Task: estimate the RPBE ΔSCF on r²SCAN+rVV10 geometries result for a surface Ru atom (bonded to 6 Al and 4 Ru, and to Cl of the adsorbate; 0.1 Å above the adsorbate-free surface's top heavy atom; one of 4 alike) beside intact adsorbed Si2Cl6 on pristine RuAl (110) facet (surface concentration Γ = 1.00 nm⁻²) (remark: its lab check passed, but had no case like this; at best metastable, as a reacted form is lower).
Answer: core-level Ru 3d5/2 binding-energy shift (relative to the substrate's own line) 0.01 eV